First-principles data

low-density non-crystalline InGaZnO₄ (mass density 5.24 g/cm³), 24 Zn atoms, no defects, quench #4
functional: r²SCAN
remark: not checked against measurements; a learned potential made the glass
mean initial-state Zn 1s BE shift of the 21 atoms with 4 O nearest neighbors (vs. the overall Zn mean): -0.07 eV

amorphous In-Ga-Zn oxide (In:Ga:Zn = 1:1:2), 36 Zn atoms, defect-free, quenched sample 6
functional: r²SCAN
remark: not checked against measurements; a learned potential made the glass
mean initial-state Zn 1s BE shift of the 29 atoms with 4 O nearest neighbors (vs. the overall Zn mean): 0.04 eV
mean initial-state Zn 1s BE shift of the 7 atoms with 5 O nearest neighbors (vs. the overall Zn mean): -0.16 eV